Q: What does PBE give for Ge11Si (space group P3m1)?
A: The cell length a is 4.038 Å, the cell parameter along the c axis is 19.98 Å, the ρ_calc is 4.865 g/cm3 and the average nearest-neighbour interatomic distance is 2.473 Å.